First-principles data

[PBEsol+DMFT] CrP in P6̄m2, #187, S incorporated on the P sublattice (S_P), 12.5% S doping: largest lasting moment of a d shell in the paramagnet = 0.180 μB, largest instantaneous moment of a d shell = 1.888 μB
[PBEsol+DMFT] scheelite-type HfGeO₄, Pd incorporated on the Hf sublattice (Pd_Hf), 1-in-8 replacement: largest lasting moment of a d shell in the paramagnet = 0.000 μB, largest instantaneous moment of a d shell = 1.111 μB
[PBEsol+DMFT] Co₃Al₄ in R3m, #160, (112̄0) face, 5.4 Å thick film: largest lasting moment of a d shell in the paramagnet = 1.028 μB, largest instantaneous moment of a d shell = 1.633 μB, mass enhancement of the quasiparticles = 2.341
[PBEsol+DMFT] Cr₂Pd₂C in R3̄m, #166, (101̄1) face, 4.8 Å thick film: largest lasting moment of a d shell in the paramagnet = 3.055 μB, largest instantaneous moment of a d shell = 3.392 μB